{"formula": "rock-salt indium mononitride", "sg": "#225", "case": "(0 0 1) face, 20.9 Å thick", "xc": "DFT-PBEsol", "remark": "doubtful", "WF [eV]": 4.30}
{"formula": "FeB-type YNi", "sg": "#62", "case": "(0 1 0) face, 4.1 Å thick", "xc": "DFT (r2SCAN)", "remark": "doubtful", "WF [eV]": 3.17}
{"formula": "ST12 germanium", "case": "neutral single vacancy (site 1 of 2), pure-element reservoirs, 24-atom supercell", "xc": "DFT-PBE", "energy of formation [eV]": 1.88}
{"formula": "α-LiBi", "xc": "rSCAN", "remark": "doubtful", "N(E) within ~0.2 eV of E_F [states/eV per atom]": 0.302}
{"formula": "monoclinic Ge3Si3N8", "sg": "#6", "case": "substitutional C on the N site (site 1 of 8), 12.5% C doping", "xc": "DFT-PBEsol", "a [Å]": 7.973, "cell parameter along the b axis [Å]": 2.980, "c-axis lattice parameter [Å]": 8.019, "average distance from the dopant site to its 3 nearest neighbors [Å]": 1.868, "relative change in volume per atom [%]": 2.557}
{"formula": "monoclinic BiSbSTe2", "sg": "#12", "case": "(0 1 0) face, 4.2 Å thick", "xc": "DFT-PBE", "surface formation energy [J/m^2]": 0.11}
{"formula": "Ge3Sn2SiN8", "sg": "C2", "xc": "PET-MAD-S 1.6 (machine-learned potential)", "bulk elastic modulus [GPa]": 185}
{"formula": "orthorhombic CaZn3Cu2", "sg": "#65", "xc": "DFT-PBEsol", "density ρ [g/cc]": 6.342, "avg. NN distance r_NN [Å]": 2.602, "a [Å]": 5.091, "cell parameter along the b axis [Å]": 9.071, "c-axis lattice parameter [Å]": 4.120, "average distance d_avg from Cu to the 6 nearest atoms [Å]": 2.526}
{"formula": "ZrNBr", "case": "P substituting for N in a sheet, 1 in 8", "xc": "DFT-PBE", "remark": "doubtful", "conduction band minimum below the vacuum level [eV]": 4.70}
{"formula": "L10 AuCu", "sg": "#123", "case": "(1 1 0) face, 6.2 Å thick", "xc": "DFT (r2SCAN)", "WF [eV]": 4.88}
{"formula": "hexagonal TaPbSe2", "sg": "#187", "case": "(11-20) face, 7.0 Å thick", "xc": "DFT-PBE", "remark": "doubtful", "N(E) within ~0.2 eV of E_F [states/eV per atom]": 0.393}
{"formula": "HfZrPtS6", "case": "neutral S-on-Pt antisite in a sheet, 36-atom cell", "xc": "r2SCAN+rVV10", "remark": "doubtful", "conduction band minimum below the vacuum level [eV]": 5.06}
{"formula": "rhombohedral Cd2SSe", "sg": "#160", "case": "(11-20) face, 4.3 Å thick", "xc": "DFT-PBE", "IP [eV]": 5.89}
{"formula": "PbCdTe2", "sg": "R-3m", "case": "(11-20) surface, 4.5 Å film", "xc": "r2SCAN+rVV10", "conduction band minimum below the vacuum level [eV]": 3.85}
{"formula": "monoclinic Ga4Al3Sb7", "sg": "#8", "case": "substitutional Te on the Sb site (site 1 of 7), 1 out of 21", "xc": "DFT-PBEsol", "remark": "doubtful", "substitution energy E_sub [eV]": 0.12}
{"formula": "indium monophosphide (InP)", "case": "(110) surface slab, t ≈ 10 Å, outermost P atoms replaced with N", "xc": "AM05", "IP [eV]": 4.69}